First-principles data

InAs in P3m1, Te substituting for As, 1 in 18; PET-OMat-S+D3(BJ) (machine-learned potential); energy of substitution -0.14 eV
P2SnZn in P-4m2, tellurium-for-phosphorus substitution, 1 in every 16 substituted; r2SCAN+D3(BJ); energy of substitution 1.01 eV
As4FeNi in R-3m, phosphorus-for-arsenic substitution (4-fold site), 1 in every 16 substituted; MS2 (remark: doubtful: it includes the strain energy of another functional's geometry); energy of substitution 0.28 eV
ordered Sn0.25Ge0.75 in P3m1, antimony-for-germanium substitution (next to 1 Ge and 3 Sn), 1 in every 27 substituted; r²SCAN (remark: doubtful: it includes the strain energy of another functional's geometry); energy of substitution 0.58 eV
ordered Sr0.6Ca0.4O in C2/m, scandium-for-strontium substitution (site 2 of 2), 1 in every 9 substituted; AM05 (remark: doubtful: it includes the strain energy of another functional's geometry); energy of substitution -0.02 eV
GaB2N3 in Imm2, S substituting for N (3-fold site), 1 in 15; r²SCAN; energy of substitution 4.75 eV
BiSb3Se3Te3 in Cm, arsenic-for-selenium substitution (site 2 of 3), 1 in every 9 substituted; PBE+D3 (remark: doubtful: it includes the strain energy of another functional's geometry); energy of substitution 0.95 eV
PtSeTe in Cm, sulfur-for-selenium substitution (site 2 of 3), 1 in every 9 substituted; PET-OMAD-S (machine-learned potential); energy of substitution 0.14 eV